Calculated properties

DFT (r2SCAN) run on low-density a-InGaZnO4 (ρ = 5.53 g/cm³), H atom (neighbours Ga at 1.72 Å (which has 4 O), Zn at 1.78 Å (3 O); nearest O at 2.64 and 2.66 Å) at an O vacancy holding one H (charge +1; as H on metal; the missing O was bonded to 1 Ga and 3 Zn; nearest metals Ga at 1.9 Å, Zn at 2.1 Å, Zn at 2.7 Å, Zn at 3.3 Å and Zn at 3.4 Å) (remark: such values missed their lab check, which had only other elements; a learned potential made the glass; the sign means little, as η is near 1) finished: ²H quadrupole coupling constant C_Q = -0.036 MHz, electric field gradient asymmetry parameter = 0.90